Simulation summary

r²SCAN predicts that Al5AuNi2 (P2, monoclinic) has a volume per atom of 13.9 Å³ per atom.